Simulation summary

compound; system; theory; remark; segregation energy at the preferred site with respect to the substitutional position in bulk Mo (negative = exothermic) [eV]
Ni at the bcc Mo Σ13 (431)[-111] symmetric tilt boundary; 1 solute atom per 1.01 nm²; DFT-PBEsol; the same calculation in r2SCAN missed its lab check; -1.00